Calculated properties

* amorphous SiO2 with 4.1 OH per nm², C atom (in a molecule with no bond to the surface; bonded to 2 H, O and C; C-O 1.43 Å, C-C 1.51 Å; one of 2 alike) of intact adsorbed (3-aminopropyl)triethoxysilane, coverage 0.69 per nm²: r2SCAN+rVV10 (remark: one small patch, and a learned potential made the glass; the surface is metastable, as it has a lower form) carbon–hydrogen bond length 1.10 Å, height z (z = 0 at the top heavy atom of the adsorbate-free surface) 2.9 Å